an interstitial O solute at the asymmetric Σ75 CSL boundary (3 -4 0)/(2 -11 10) (misorientation angle 52.2°) in CsCl-structure NiAl (site ranked 128 of 141 by stability with a machine-learned interatomic potential (1 = most stable), 0.81 solute atoms/nm²) was studied in RPBE (remark: not checked against measurements; may depend on the cell's size), where its E(segregated) − E(most stable site in bulk NiAl) equals -0.12 eV.